Relaxed structures from a DFT study of B on Si's site at the Frank partial of vacancy type in Si (Fd-3m)

They can include metastable forms and reference structures, such as a clean host or a free molecule. Learned potentials proposed many of the starting structures, and made any amorphous part.

The defect in the dipole's cell (BSi615, charge -1), relaxed in r2SCAN:
616
Lattice="21.269 -20.057 -2.2998 19.0102 20.057 1.6686 0 0 15.3992" pbc="T T T"
Si 31.86 -7.036 -0.558
Si 34.035 -6.028 -0.593
Si 34.038 -3.628 -0.624
Si 29.603 -3.084 -0.623
Si 36.278 -2.779 -0.625
Si 18.417 -17.275 -0.355
Si 20.698 -16.524 -0.354
Si 22.996 -13.381 -0.363
Si 23.029 -11.028 -0.366
Si 29.715 -10.585 -0.447
Si 25.258 -10.15 -0.395
Si 25.294 -7.788 -0.394
Si 20.735 -7.297 -0.356
Si 27.484 -6.772 -0.433
Si 20.729 -4.99 -0.35
Si 27.524 -4.389 -0.421
Si 22.928 -4.211 -0.359
Si 18.592 -1.137 -0.364
Si 20.739 -14.173 -0.344
Si 16.18 -13.329 -0.307
Si 16.197 -10.967 -0.297
Si 18.478 -10.344 -0.33
Si 18.496 -8.025 -0.336
Si 14.017 -6.889 -0.295
Si 14.034 -4.554 -0.329
Si 16.339 -4.173 -0.343
Si 22.753 -1.931 -0.286
Si 11.761 -9.728 -0.2
Si 11.728 -7.339 -0.166
Si 24.86 -1.109 -0.212
Si 7.364 -6.063 -0.087
Si 24.838 1.156 -0.116
Si 7.394 -3.643 -0.044
Si 9.663 -2.891 -0.048
Si 2.82 -0.381 0.041
Si 27.116 1.384 0.034
Si 7.314 0.439 0.129
Si 9.549 -0.349 0.24
Si 30.734 0.379 1.075
Si 32.966 -0.416 1.185
Si 30.732 -3.862 1.312
Si 32.915 -2.851 1.308
Si 13.176 -1.37 1.279
Si 39.701 -0.377 1.301
Si 37.453 0.398 1.274
Si 30.617 2.911 1.302
Si 30.719 -6.298 1.367
Si 15.454 -1.138 1.437
Si 32.885 3.646 1.355
Si 32.917 6.065 1.397
Si 26.37 -13.25 1.536
Si 26.399 -10.872 1.525
Si 28.578 -9.867 1.484
Si 28.616 -7.475 1.478
Si 24.125 -7.131 1.538
Si 26.315 -3.85 1.528
Si 15.427 1.128 1.533
Si 28.572 7.31 1.455
Si 28.53 9.707 1.505
Si 21.855 -17.285 1.57
Si 24.116 -16.487 1.565
Si 17.317 -14.126 1.61
Si 24.142 -14.123 1.559
Si 19.594 -13.424 1.587
Si 19.623 -11.084 1.589
Si 21.877 -10.313 1.564
Si 15.108 -10.102 1.636
Si 21.898 -7.98 1.563
Si 15.106 -7.757 1.625
Si 17.395 -7.245 1.592
Si 17.417 -4.947 1.583
Si 24.126 -4.803 1.554
Si 19.635 -4.226 1.578
Si 12.965 -3.66 1.594
Si 19.605 -1.92 1.571
Si 21.747 -1.148 1.634
Si 17.535 1.949 1.609
Si 23.978 4.182 1.65
Si 26.295 4.546 1.612
Si 26.28 6.883 1.606
Si 21.806 10.353 1.648
Si 24.089 10.97 1.613
Si 24.099 13.333 1.622
Si 12.836 -10.658 1.708
Si 26.067 -1.565 1.719
Si 21.697 1.153 1.684
Si 17.361 4.229 1.681
Si 12.776 4.427 1.74
Si 19.563 5.004 1.671
Si 19.553 7.311 1.676
Si 14.994 7.812 1.714
Si 21.794 8.034 1.654
Si 15.024 10.173 1.714
Si 17.254 11.045 1.685
Si 17.282 13.398 1.681
Si 19.539 14.186 1.661
Si 19.565 16.538 1.667
Si 21.839 17.29 1.659
Si 8.418 -7.015 1.819
Si 10.659 -6.379 1.784
Si 10.662 -3.958 1.834
Si 23.84 1.916 1.787
Si 12.803 6.806 1.754
Si 10.565 10.613 1.767
Si 3.98 -3.556 1.909
Si 6.251 -2.807 1.898
Si 3.995 2.802 1.942
Si 10.693 3.15 1.933
Si 6.23 3.664 1.934
Si 6.242 6.061 1.909
Si 8.419 7.065 1.877
Si 6.197 -0.391 2.028
Si 27.685 0.136 2.019
Si 3.96 0.407 1.978
Si 10.566 0.682 2.222
Si 29.722 -0.657 2.944
Si 12.602 -0.12 3.146
Si 34.081 0.407 3.138
Si 34.048 -3.643 3.234
Si 29.593 -3.122 3.236
Si 36.283 -2.784 3.226
Si 36.318 -0.39 3.19
Si 31.859 -7.036 3.291
Si 34.039 -6.037 3.26
Si 34.028 2.82 3.267
Si 36.297 3.566 3.258
Si 29.63 3.96 3.305
Si 31.869 7.01 3.342
Si 29.715 -10.585 3.403
Si 27.482 -6.781 3.416
Si 27.512 -4.402 3.43
Si 16.45 -1.902 3.383
Si 29.626 6.377 3.375
Si 18.438 -17.276 3.509
Si 20.711 -16.523 3.502
Si 20.741 -14.172 3.508
Si 22.997 -13.381 3.488
Si 16.184 -13.327 3.545
Si 23.029 -11.028 3.484
Si 18.48 -10.343 3.52
Si 25.258 -10.152 3.455
Si 18.497 -8.024 3.514
Si 25.292 -7.792 3.456
Si 20.736 -7.297 3.493
Si 20.73 -4.99 3.499
Si 14.035 -4.553 3.521
Si 16.34 -4.172 3.507
Si 22.93 -4.211 3.49
Si 18.592 -1.136 3.488
Si 18.541 1.164 3.537
Si 14.218 1.584 3.453
Si 25.188 7.757 3.537
Si 25.181 10.103 3.528
Si 27.455 10.649 3.452
Si 16.199 -10.964 3.554
Si 14.018 -6.887 3.556
Si 22.752 -1.932 3.564
Si 24.86 -1.111 3.639
Si 20.684 1.935 3.6
Si 27.329 3.671 3.565
Si 13.976 3.872 3.641
Si 20.666 4.241 3.589
Si 16.167 4.823 3.617
Si 22.889 4.955 3.577
Si 16.162 7.15 3.631
Si 22.897 7.253 3.575
Si 18.39 7.995 3.606
Si 18.407 10.328 3.605
Si 13.882 10.897 3.643
Si 20.662 11.095 3.579
Si 13.906 13.275 3.63
Si 20.686 13.435 3.581
Si 16.136 14.142 3.608
Si 22.964 14.136 3.556
Si 16.155 16.506 3.599
Si 18.414 17.302 3.594
Si 11.762 -9.726 3.652
Si 11.729 -7.337 3.684
Si 24.835 1.155 3.734
Si 11.667 7.503 3.691
Si 11.702 9.894 3.686
Si 7.365 -6.068 3.764
Si 7.395 -3.645 3.806
Si 9.663 -2.891 3.801
Si 9.56 6.331 3.801
Si 2.82 -0.381 3.89
Si 0.573 0.393 3.865
Si 27.113 1.384 3.888
Si 7.365 2.878 3.863
Si 9.547 3.898 3.851
Si 7.313 0.439 3.979
Si 9.549 -0.349 4.09
Si 30.734 0.367 4.931
Si 32.969 -0.42 5.04
Si 13.176 -1.37 5.129
Si 37.457 0.396 5.127
Si 30.72 -6.303 5.22
Si 30.733 -3.871 5.171
Si 32.915 -2.856 5.157
Si 39.704 -0.378 5.152
Si 30.62 2.905 5.215
Si 32.889 3.65 5.212
Si 28.578 -9.868 5.335
Si 28.615 -7.477 5.33
Si 15.454 -1.138 5.286
Si 32.92 6.069 5.254
Si 28.562 7.335 5.333
Si 21.855 -17.286 5.428
Si 24.116 -16.487 5.419
Si 24.141 -14.123 5.411
Si 19.594 -13.424 5.438
Si 26.37 -13.25 5.387
Si 19.624 -11.084 5.44
Si 26.398 -10.872 5.375
Si 21.877 -10.313 5.414
Si 21.898 -7.98 5.414
Si 17.395 -7.245 5.442
Si 24.125 -7.131 5.389
Si 17.417 -4.946 5.433
Si 24.125 -4.803 5.406
Si 19.635 -4.226 5.428
Si 26.313 -3.85 5.381
Si 12.965 -3.659 5.445
Si 19.606 -1.92 5.422
Si 15.427 1.128 5.382
Si 28.526 9.723 5.365
Si 17.317 -14.126 5.464
Si 15.109 -10.102 5.488
Si 15.106 -7.757 5.476
Si 21.749 -1.148 5.486
Si 21.697 1.152 5.534
Si 17.535 1.95 5.458
Si 17.367 4.23 5.53
Si 23.955 4.185 5.512
Si 26.261 4.56 5.494
Si 19.572 5.004 5.52
Si 26.272 6.894 5.461
Si 19.554 7.311 5.526
Si 21.796 8.032 5.505
Si 21.807 10.351 5.498
Si 17.254 11.045 5.535
Si 24.09 10.968 5.463
Si 24.099 13.332 5.472
Si 17.281 13.398 5.53
Si 19.539 14.186 5.51
Si 19.565 16.537 5.516
Si 21.839 17.29 5.509
Si 12.836 -10.658 5.56
Si 10.659 -6.378 5.635
Si 26.069 -1.564 5.569
Si 23.839 1.916 5.639
Si 12.775 4.428 5.59
Si 12.802 6.807 5.604
Si 14.994 7.813 5.564
Si 15.023 10.174 5.563
Si 10.565 10.614 5.616
Si 8.418 -7.015 5.674
Si 10.662 -3.957 5.684
Si 6.25 -2.807 5.747
Si 8.419 7.065 5.727
Si 3.979 -3.556 5.758
Si 3.959 0.407 5.828
Si 3.991 2.802 5.792
Si 10.693 3.151 5.782
Si 6.228 3.664 5.784
Si 6.241 6.061 5.759
Si 6.197 -0.391 5.878
Si 27.684 0.141 5.876
Si 10.566 0.682 6.072
Si 29.721 -0.653 6.807
Si 36.318 -0.39 7.041
Si 12.602 -0.119 6.996
Si 34.082 0.407 6.992
Si 31.857 -7.032 7.148
Si 34.038 -6.036 7.112
Si 34.047 -3.642 7.087
Si 29.591 -3.119 7.09
Si 36.283 -2.784 7.077
Si 34.028 2.82 7.124
Si 36.297 3.567 7.11
Si 16.45 -1.902 7.232
Si 29.632 3.959 7.213
Si 29.627 6.377 7.239
Si 31.869 7.01 7.199
Si 22.995 -13.382 7.339
Si 23.028 -11.029 7.335
Si 29.715 -10.584 7.254
Si 25.257 -10.152 7.306
Si 25.291 -7.792 7.307
Si 20.736 -7.297 7.344
Si 27.481 -6.781 7.268
Si 20.729 -4.99 7.35
Si 27.512 -4.402 7.283
Si 22.93 -4.212 7.341
Si 18.592 -1.136 7.337
Si 14.219 1.585 7.302
Si 27.455 10.649 7.314
Si 18.419 -17.275 7.372
Si 20.699 -16.524 7.357
Si 20.738 -14.174 7.36
Si 16.181 -13.329 7.398
Si 16.198 -10.966 7.405
Si 18.479 -10.344 7.371
Si 18.497 -8.025 7.364
Si 14.017 -6.889 7.406
Si 14.034 -4.554 7.371
Si 16.339 -4.172 7.357
Si 22.756 -1.932 7.415
Si 18.54 1.164 7.387
Si 20.683 1.935 7.449
Si 27.327 3.673 7.426
Si 20.665 4.241 7.446
Si 22.888 4.955 7.445
Si 22.897 7.254 7.429
Si 25.188 7.759 7.396
Si 25.18 10.104 7.382
Si 20.662 11.095 7.428
Si 20.685 13.435 7.43
Si 22.964 14.136 7.406
Si 18.416 17.301 7.444
Si 11.762 -9.727 7.504
Si 11.729 -7.338 7.534
Si 24.865 -1.111 7.493
Si 13.976 3.872 7.489
Si 16.167 4.823 7.464
Si 16.161 7.151 7.481
Si 11.666 7.504 7.542
Si 18.39 7.995 7.455
Si 11.701 9.896 7.537
Si 18.406 10.328 7.455
Si 13.883 10.894 7.495
Si 13.908 13.271 7.484
Si 16.137 14.14 7.459
Si 16.158 16.504 7.452
Si 7.363 -6.063 7.614
Si 24.834 1.154 7.586
Si 7.394 -3.642 7.655
Si 9.663 -2.89 7.651
Si 2.82 -0.381 7.741
Si 0.572 0.393 7.718
Si 27.111 1.387 7.746
Si 7.365 2.878 7.712
Si 9.547 3.898 7.7
Si 9.56 6.332 7.651
Si 7.313 0.439 7.828
Si 9.549 -0.348 7.94
Si 30.737 0.382 8.791
Si 32.967 -0.415 8.894
Si 30.726 -3.851 9.033
Si 32.913 -2.849 9.007
Si 13.176 -1.37 8.978
Si 39.701 -0.376 9.003
Si 37.452 0.398 8.981
Si 30.716 -6.29 9.076
Si 15.454 -1.138 9.136
Si 30.617 2.907 9.128
Si 32.886 3.645 9.069
Si 32.918 6.065 9.111
Si 26.37 -13.249 9.237
Si 26.399 -10.871 9.225
Si 28.578 -9.865 9.185
Si 28.616 -7.473 9.182
Si 24.124 -7.131 9.24
Si 26.315 -3.847 9.234
Si 15.427 1.128 9.232
Si 28.573 7.311 9.208
Si 28.531 9.708 9.223
Si 21.858 -17.285 9.275
Si 24.118 -16.487 9.268
Si 17.31 -14.132 9.316
Si 24.142 -14.123 9.26
Si 19.589 -13.427 9.289
Si 19.62 -11.087 9.291
Si 21.875 -10.314 9.265
Si 15.105 -10.105 9.338
Si 21.897 -7.981 9.264
Si 15.105 -7.76 9.326
Si 17.394 -7.246 9.292
Si 17.417 -4.948 9.282
Si 24.126 -4.803 9.257
Si 19.634 -4.227 9.278
Si 12.965 -3.659 9.294
Si 19.606 -1.921 9.271
Si 21.748 -1.148 9.335
Si 17.535 1.95 9.308
Si 26.278 6.888 9.316
Si 21.805 10.353 9.349
Si 24.088 10.97 9.315
Si 24.099 13.334 9.323
Si 12.833 -10.662 9.409
Si 26.082 -1.56 9.421
Si 21.694 1.152 9.384
Si 17.361 4.229 9.38
Si 23.976 4.183 9.373
Si 12.775 4.428 9.438
Si 26.291 4.553 9.371
Si 19.564 5.004 9.371
Si 19.553 7.311 9.376
Si 14.994 7.813 9.414
Si 21.793 8.034 9.356
Si 15.024 10.174 9.415
Si 17.254 11.045 9.385
Si 17.281 13.398 9.382
Si 19.539 14.186 9.361
Si 19.565 16.537 9.367
Si 21.839 17.29 9.359
Si 8.417 -7.012 9.522
Si 10.659 -6.378 9.485
Si 10.662 -3.957 9.534
Si 23.836 1.915 9.489
Si 12.802 6.807 9.453
Si 10.564 10.616 9.47
Si 3.98 -3.556 9.609
Si 6.25 -2.806 9.598
Si 3.994 2.802 9.643
Si 10.693 3.151 9.632
Si 6.23 3.665 9.634
Si 6.242 6.061 9.609
Si 8.419 7.066 9.578
Si 6.197 -0.39 9.728
Si 27.698 0.147 9.729
Si 3.96 0.407 9.678
Si 10.566 0.682 9.922
Si 29.746 -0.573 10.708
Si 12.603 -0.12 10.845
Si 34.071 0.417 10.849
Si 34.039 -3.627 10.944
Si 36.278 -2.779 10.928
Si 36.308 -0.386 10.893
Si 31.859 -7.035 10.995
Si 34.035 -6.027 10.965
Si 29.594 -3.073 10.953
Si 33.973 2.827 11.011
Si 36.261 3.563 10.974
Si 29.716 -10.584 11.103
Si 27.483 -6.771 11.118
Si 27.521 -4.388 11.134
Si 16.45 -1.902 11.082
Si 29.638 6.313 11.107
Si 31.862 7.006 11.055
Si 18.428 -17.273 11.209
Si 20.705 -16.523 11.201
Si 20.74 -14.172 11.207
Si 22.997 -13.38 11.188
Si 16.157 -13.35 11.245
Si 23.029 -11.027 11.184
Si 18.47 -10.352 11.22
Si 25.258 -10.149 11.155
Si 18.492 -8.032 11.213
Si 25.294 -7.788 11.157
Si 20.731 -7.301 11.193
Si 20.727 -4.994 11.199
Si 14.034 -4.553 11.221
Si 16.339 -4.172 11.206
Si 22.927 -4.214 11.19
Si 18.592 -1.136 11.186
Si 18.541 1.164 11.237
Si 14.219 1.584 11.152
Si 29.733 3.861 11.238
Si 25.188 7.758 11.246
Si 25.18 10.104 11.231
Si 27.454 10.654 11.16
Si 16.187 -10.983 11.254
Si 14.017 -6.888 11.255
Si 22.755 -1.934 11.262
Si 24.863 -1.112 11.338
Si 20.683 1.935 11.3
Si 27.389 3.668 11.3
Si 13.975 3.872 11.339
Si 20.659 4.241 11.292
Si 16.165 4.823 11.315
Si 22.88 4.956 11.288
Si 16.161 7.15 11.331
Si 22.896 7.254 11.277
Si 18.389 7.995 11.306
Si 18.406 10.328 11.305
Si 13.882 10.897 11.347
Si 20.661 11.096 11.279
Si 13.906 13.276 11.337
Si 20.685 13.435 11.281
Si 16.136 14.142 11.31
Si 22.964 14.136 11.256
Si 16.155 16.506 11.304
Si 18.414 17.302 11.295
Si 11.761 -9.727 11.352
Si 11.729 -7.338 11.384
Si 24.827 1.153 11.435
Si 11.667 7.503 11.391
Si 11.702 9.894 11.387
Si 7.363 -6.063 11.463
Si 7.394 -3.642 11.505
Si 9.663 -2.89 11.501
Si 9.561 6.331 11.501
Si 2.82 -0.381 11.591
Si 0.573 0.394 11.567
Si 27.1 1.387 11.595
Si 7.367 2.878 11.562
Si 9.548 3.898 11.55
Si 7.314 0.439 11.678
Si 9.549 -0.348 11.79
Si 32.91 -0.364 12.741
Si 30.735 0.654 12.656
Si 13.176 -1.37 12.828
Si 37.454 0.399 12.827
Si 30.719 -6.299 12.919
Si 30.732 -3.865 12.868
Si 32.893 -2.816 12.856
Si 39.701 -0.377 12.852
B 30.651 2.977 12.905
Si 32.66 3.588 12.912
Si 28.578 -9.866 13.034
Si 28.616 -7.474 13.029
Si 15.454 -1.138 12.986
Si 32.894 6.018 12.953
Si 28.573 7.325 13.031
Si 21.858 -17.285 13.122
Si 24.118 -16.487 13.117
Si 24.142 -14.123 13.109
Si 19.589 -13.426 13.136
Si 26.37 -13.249 13.086
Si 19.62 -11.087 13.138
Si 26.399 -10.871 13.074
Si 21.875 -10.315 13.113
Si 21.896 -7.982 13.113
Si 17.393 -7.247 13.141
Si 24.123 -7.132 13.089
Si 17.416 -4.948 13.132
Si 24.124 -4.805 13.105
Si 19.634 -4.228 13.127
Si 26.311 -3.852 13.081
Si 12.965 -3.659 13.144
Si 19.605 -1.921 13.12
Si 15.427 1.128 13.082
Si 28.527 9.716 13.065
Si 17.311 -14.131 13.157
Si 15.103 -10.107 13.185
Si 15.104 -7.761 13.174
Si 21.748 -1.149 13.183
Si 21.694 1.151 13.236
Si 17.535 1.95 13.158
Si 17.361 4.229 13.23
Si 23.959 4.184 13.213
Si 26.268 4.547 13.197
Si 19.564 5.004 13.22
Si 26.281 6.884 13.161
Si 19.552 7.311 13.226
Si 21.793 8.034 13.205
Si 21.806 10.353 13.198
Si 17.254 11.045 13.235
Si 24.088 10.97 13.164
Si 24.099 13.334 13.172
Si 17.282 13.398 13.231
Si 19.539 14.187 13.21
Si 19.565 16.538 13.217
Si 21.839 17.29 13.209
Si 12.832 -10.665 13.258
Si 10.659 -6.378 13.334
Si 26.069 -1.568 13.27
Si 23.835 1.915 13.34
Si 12.775 4.427 13.289
Si 12.803 6.806 13.303
Si 14.994 7.813 13.264
Si 15.024 10.173 13.264
Si 10.565 10.614 13.317
Si 8.417 -7.011 13.371
Si 10.662 -3.957 13.384
Si 6.25 -2.806 13.448
Si 8.42 7.066 13.427
Si 3.98 -3.556 13.458
Si 3.96 0.407 13.528
Si 3.995 2.802 13.492
Si 10.693 3.15 13.482
Si 6.23 3.665 13.484
Si 6.242 6.061 13.459
Si 6.197 -0.391 13.577
Si 27.685 0.132 13.566
Si 10.566 0.682 13.772
Si 29.756 -0.595 14.456
Si 36.309 -0.386 14.738
Si 12.603 -0.12 14.695
Si 34.073 0.417 14.682
Si 29.735 3.857 14.67
Si 33.971 2.83 14.778
Si 36.259 3.564 14.793
Si 16.45 -1.902 14.931
Si 29.637 6.305 14.902
Si 31.859 7.003 14.884
Si 14.219 1.584 15.002
Si 27.453 10.655 15.006
Si 18.539 1.163 15.087
Si 27.41 3.66 15.084
Si 20.658 4.241 15.142
Si 22.878 4.955 15.135
Si 22.897 7.254 15.126
Si 25.189 7.757 15.088
Si 25.18 10.103 15.079
Si 20.661 11.096 15.128
Si 20.685 13.435 15.13
Si 22.964 14.137 15.106
Si 18.414 17.302 15.144
Si 20.681 1.935 15.15
Si 13.975 3.871 15.189
Si 16.165 4.822 15.165
Si 16.161 7.15 15.181
Si 11.667 7.502 15.241
Si 18.389 7.995 15.155
Si 11.703 9.894 15.235
Si 18.406 10.328 15.155
Si 13.883 10.896 15.195
Si 13.907 13.274 15.183
Si 16.136 14.142 15.159
Si 16.155 16.507 15.151
Si 0.573 0.394 15.416
Si 7.367 2.878 15.412
Si 9.548 3.898 15.4
Si 9.561 6.331 15.35
